Simulation summary

| Crystal | Symmetry | Functional | Remark | Heat of formation [eV atom⁻¹] |
|---|---|---|---|---|
| HgMg₃S₂Te₂ | P3m1, no. 156 | HSE06 | - | -1.01 |
| Ba2ZnTe2F2 | P-4m2 | LAK | doubtful: it includes the strain energy of another functional's geometry | -2.57 |
| GaSbO₄ | P2₁/c, no. 14 | r2SCAN+D3(BJ) | - | -1.84 |
| AlSiSe | R3̄m, no. 166 | RPA@r2SCAN | doubtful: it includes the strain energy of another functional's geometry | -0.65 |